DFT results

When BrH3Sr2 in P-3m1, No. 164 is calculated with r²SCAN, the mean electronic relative permittivity is 3.887, the long-wavelength refractive index (mean over directions) is 1.972 and the birefringence (extraordinary less ordinary index) is -0.073. When O3Sr in Aea2, No. 41 (strained +4.5% in shear between [100] and [010]) is calculated with BLYP, the mean electronic relative permittivity is 2.988 and the long-wavelength refractive index (mean over directions) is 1.728. When BrF2Li in P63/mmc, No. 194 is calculated with r²SCAN (remark: doubtful), the mean electronic relative permittivity is 2.645 and the long-wavelength refractive index (mean over directions) is 1.626. We ran EV93 on F5H3Sr4 in P-43m, No. 215 and found that its mean electronic relative permittivity is 2.487, its long-wavelength refractive index (mean over directions) is 1.577 and its birefringence (extraordinary less ordinary index) is 0.000. We ran r2SCAN+D3(BJ)-ATM on BiHf2NaO6 in R3, No. 146 (uniaxial [11-20] strain of +1%) and found that its mean electronic relative permittivity is 4.609 and its long-wavelength refractive index (mean over directions) is 2.147. When B2CaO6Sr2 in C2/m, No. 12 is calculated with DFT-LDA, the mean electronic relative permittivity is 3.271 and the long-wavelength refractive index (mean over directions) is 1.808. We ran GGA-PBEsol on H4TeY2 in R-3m, No. 166 (remark: doubtful) and found that its mean electronic relative permittivity is 10.16 and its long-wavelength refractive index (mean over directions) is 3.187. When SrLaLiSSe2 in Cmcm is calculated with GGA-PBEsol, the mean electronic relative permittivity is 6.345 and the long-wavelength refractive index (mean over directions) is 2.519.